Calculated properties

When Heusler Ni$_2$TiGa (r2SCAN structure) is calculated with r2SCAN + Boltzmann transport with a constant mean free path (remark: this method missed its lab check; the lattice has imaginary phonons at 295 K in one or more functionals; the mean Hall coefficient's sign depends on the scattering that is assumed; the bands' parts of the mean Hall coefficient nearly cancel, so unequal scattering could change even its sign), the ordinary Hall effect (OHE) coefficient at 295 K (weak field, negative for electrons) is -0.129 ×10⁻¹⁰ m³/C.
We ran CCSD(T)//ωB97X-D3(BJ) on gaseous IrI3 (name: iridium triiodide) (remark: not checked against measurements; a ground state's spin is unsure; probably a little low, as the bonds to iodine come out too short) and found that its E(neutral) − E(anion) with both at the neutral equilibrium geometry is 2.69 eV and its first VDE of the corresponding monoanion is 3.45 eV.